Calculated properties

Within RPBE//r²SCAN+rVV10, the reaction Mn(CH3CN)* + 2 Cl* → Mn vacancy + MnCl2(CH3CN)(g) at a top Mn atom (originally bonded to 5 Cl) on (10-14) MnCl<sub>2</sub> surface (1.58 nm^2 surface supercell) (remark: not checked against measurements) is found to have a desorption energy (E<sub>des</sub>) of the etch product of 0.80 eV. The reaction InCl3(CO)2* + 3 H* (on O) → In vacancy holding 3 H + InCl3(CO)2(g) at a top In atom (originally bonded to 5 O) on bare bixbyite In2O3(111) (1.78 nm² cell) was studied in ωB97M-V//r²SCAN+rVV10 (remark: not checked against measurements; a state may be metastable), where its desorption energy (E<sub>des</sub>) of the etch product equals 2.79 eV.